compound, space group, case, theory, remark, "shortest In–O bond length, q = +1 [Å]", off-center displacement of In (charge state +1) [Å], "shortest In–O bond length, q = -1 [Å]", off-center displacement of In (charge state -1) [Å], "shortest In–O bond length, q = -3 [Å]", off-center displacement of In (charge state -3) [Å]
HfSiO4, "I41/amd, tetragonal", In incorporated on the Hf sublattice (In_Hf), DFT-HSE06, this charge state isn't settled, 2.07, 0.26, 2.15, 0.00, 2.15, 0.16